Computed values

Crystal; Symmetry; Theory; E_form [eV per atom]
TlNaRb2P2; Ibam; r2SCAN+rVV10; -0.42
Fe3Co5Ca2Sr6O24; P1; r2SCAN+U; -2.01
CdAl2SeS3; P1; r²SCAN; -1.11
In2Au3Ge; Cmc21; r²SCAN; -0.09
ZrMg; Pmmn; r²SCAN; 0.01
Pt4MnLa2Sb3; P-4m2; r²SCAN; -0.99
RhBa6Sb2; P-62m; r2SCAN+rVV10; -0.77
GaCaSi; P63/mmc; r²SCAN; -0.53
BiCoSbO6; P42nm; r2SCAN+U; -1.36
VCo6Si; P4/mmm; r²SCAN; -0.08
Al2RhCo; Fm-3m; r²SCAN; -0.83
Zn2Au8Hf; C2/m; r²SCAN; -0.27
Rb2Np3IrO12; P1; r2SCAN+U; -2.46
Sc3Fe; Immm; r²SCAN; 0.06
Ta2YbBa3O9; P-3m1; r²SCAN; -3.34
Ga2Ru3Sc; P-3m1; r²SCAN; -0.49
SrZrSi2O7; C2; r²SCAN; -3.32
Cu2YSi; Cmcm; r²SCAN; -0.46
Pt3Pd2Rh3; C2/m; r²SCAN; 0.01
Au3RhCa2Ge4; P-4m2; r²SCAN; -0.50
PdZn2; Cmcm; r²SCAN; -0.45
VNbSr2O6; C2/m; r2SCAN+U; -3.18
CoThGeN; P4/nmm; r²SCAN; -1.03
orthorhombic inverse perovskite Sr3SiO; -; r2SCAN+rVV10; -1.53